Calculated properties

Q: What does r²SCAN+rVV10 give for Bi$_{3}$AuS$_{5}$ (space group C2/m)?
A: The average Bader volume of Bi is 23.1 Å3, the average Bader volume of Au is 24.8 Å3 and the average Bader volume of S is 26.3 Å3.

Task: estimate the DFT-r2SCAN result for MgIrGa3 (space group P21/m).
Answer: average Bader volume of Mg 7.2 Å3, average Bader volume of Ir 23.9 Å3 and average Bader volume of Ga 17.8 Å3

Q: What does DFT-r2SCAN give for Mo3Mn3Si2 (space group R32)?
A: The average Bader volume of Mo is 14.9 Å3, the average Bader volume of Mn is 11.1 Å3 and the average Bader volume of Si is 14.8 Å3.

Task: estimate the r²SCAN+rVV10 result for CrTi$_{2}$Te$_{6}$ (space group C2/m).
Answer: average Bader volume of Cr 12.0 Å3, average Bader volume of Ti 10.9 Å3 and average Bader volume of Te 34.9 Å3

Q: What does DFT-r2SCAN give for RbK2GdV2O8 (space group P-3m1, No. 164)?
A: The average Bader volume of Rb is 26.6 Å3, the average Bader volume of K is 19.3 Å3, the average Bader volume of Gd is 14.5 Å3, the average Bader volume of V is 7.6 Å3 and the average Bader volume of O is 17.8 Å3.

Task: estimate the DFT-r2SCAN result for Ti3Cr2Ge3 (space group P63/mcm).
Answer: average Bader volume of Ti 12.2 Å3, average Bader volume of Cr 11.6 Å3 and average Bader volume of Ge 20.3 Å3

Task: estimate the r²SCAN+U result for SrMg14VO16 (space group Pmmm).
Answer: average Bader volume of Sr 12.8 Å3, average Bader volume of Mg 4.7 Å3, average Bader volume of V 9.3 Å3 and average Bader volume of O 14.5 Å3

Task: estimate the r²SCAN+rVV10 result for RbNaTaBr$_{6}$ (space group P-31c).
Answer: average Bader volume of Rb 29.4 Å3, average Bader volume of Na 9.5 Å3, average Bader volume of Ta 13.6 Å3 and average Bader volume of Br 41.8 Å3

Task: estimate the DFT-r2SCAN result for Y$_{2}$Ni$_{2}$Ge$_{3}$ (space group Cmcm).
Answer: average Bader volume of Y 15.0 Å3, average Bader volume of Ni 14.3 Å3 and average Bader volume of Ge 21.2 Å3

Task: estimate the DFT-r2SCAN result for PdAuSi (space group F-43m).
Answer: average Bader volume of Pd 17.6 Å3, average Bader volume of Au 21.0 Å3 and average Bader volume of Si 10.9 Å3

Q: What does r²SCAN+U give for Ac2NpO6 (space group Pnnm)?
A: The average Bader volume of Ac is 24.4 Å3, the average Bader volume of Np is 14.2 Å3 and the average Bader volume of O is 18.0 Å3.

Q: What does DFT-r2SCAN give for Rh$_{4}$IrIn$_{5}$ (space group P4/mmm)?
A: The average Bader volume of Rh is 17.9 Å3, the average Bader volume of Ir is 20.1 Å3 and the average Bader volume of In is 14.6 Å3.

Task: estimate the r²SCAN+rVV10 result for C$_{6}$H$_{6}$Cl$_{2}$N$_{2}$OPd (space group P2$_{1}$/c).
Answer: average Bader volume of Pd 18.0 Å3, average Bader volume of C 10.3 Å3, average Bader volume of O 16.2 Å3, average Bader volume of N 11.2 Å3, average Bader volume of H 5.3 Å3 and average Bader volume of Cl 29.7 Å3

Q: What does r²SCAN+rVV10 give for C$_{15}$H$_{18}$O$_{4}$S (space group P-1)?
A: The average Bader volume of C is 9.3 Å3, the average Bader volume of H is 6.5 Å3, the average Bader volume of O is 16.2 Å3 and the average Bader volume of S is 16.2 Å3.

Task: estimate the DFT-r2SCAN result for Ca$_{5}$Zn$_{4}$Ga (space group P4/mmm).
Answer: average Bader volume of Ca 15.3 Å3, average Bader volume of Zn 33.2 Å3 and average Bader volume of Ga 34.5 Å3

Q: What does DFT-r2SCAN give for Ba$_{2}$CuScO$_{4}$ (space group P4/mmm)?
A: The average Bader volume of Ba is 24.8 Å3, the average Bader volume of Cu is 22.5 Å3, the average Bader volume of Sc is 8.1 Å3 and the average Bader volume of O is 13.9 Å3.

Task: estimate the DFT-r2SCAN result for PaCo$_{5}$P$_{2}$ (space group Immm).
Answer: average Bader volume of Pa 18.3 Å3, average Bader volume of Co 10.9 Å3 and average Bader volume of P 12.8 Å3

Task: estimate the r²SCAN+U+rVV10 result for C4H8K2N4NiO10 (space group P21/c).
Answer: average Bader volume of K 19.0 Å3, average Bader volume of Ni 11.4 Å3, average Bader volume of C 5.1 Å3, average Bader volume of O 15.5 Å3, average Bader volume of N 10.7 Å3 and average Bader volume of H 1.6 Å3

Q: What does DFT-r2SCAN give for Mg$_{2}$NiAu (space group P4/mmm)?
A: The average Bader volume of Mg is 5.5 Å3, the average Bader volume of Ni is 23.6 Å3 and the average Bader volume of Au is 27.9 Å3.

Q: What does r²SCAN+rVV10 give for C$_{15}$H$_{15}$N$_{3}$OS (space group P-1)?
A: The average Bader volume of C is 10.3 Å3, the average Bader volume of H is 5.5 Å3, the average Bader volume of O is 17.0 Å3, the average Bader volume of N is 12.7 Å3 and the average Bader volume of S is 29.8 Å3.

Task: estimate the DFT-r2SCAN result for SrAuIn$_{2}$ (space group P2$_{1}$/m).
Answer: average Bader volume of Sr 21.5 Å3, average Bader volume of Au 28.8 Å3 and average Bader volume of In 30.1 Å3

Q: What does DFT-r2SCAN give for La$_{2}$PtGa$_{2}$ (space group C2/m)?
A: The average Bader volume of La is 24.1 Å3, the average Bader volume of Pt is 28.3 Å3 and the average Bader volume of Ga is 24.5 Å3.

Task: estimate the r²SCAN+rVV10 result for GeH$_{2}$SI$_{2}$ (space group Cmc2$_{1}$).
Answer: average Bader volume of Ge 19.2 Å3, average Bader volume of H 7.0 Å3, average Bader volume of S 25.6 Å3 and average Bader volume of I 52.0 Å3

Q: What does r²SCAN+U+rVV10 give for CuSO4·5H2O (space group P-1)?
A: The average Bader volume of Cu is 9.2 Å3, the average Bader volume of H is 1.6 Å3, the average Bader volume of S is 3.6 Å3 and the average Bader volume of O is 16.0 Å3.